With DFT-PBEsol, we obtain for interstitial O in a stack of monoclinic HfO2(010) between TiN(001) electrodes (2.1 Å from the electrode's outer plane at interface 2, 9.4×10¹³ per cm²) (remark: one site in one model; the defect moves or rebonds away from this site; includes another atom's leaving its site; not checked against measurements) a formation energy with the electron reservoir at the electrode Fermi level and O2 molecules as the atomic reservoir of -5.69 eV.

With LAK, we obtain for an N vacancy in a TiN(001)/amorphous ZrO2/TiN(001) stack with 5.2 more O per nm² (in the electrode's outer plane at interface 1, at a site bonded to 5 Ti, 8.6×10¹³ per cm²) (remark: one site in one model; the defect moves or rebonds away from this site; includes another atom's leaving its site; includes a wider rearrangement of the stack; not checked against measurements) a formation energy with the electron reservoir at the electrode Fermi level and N2 molecules as the atomic reservoir of -1.08 eV.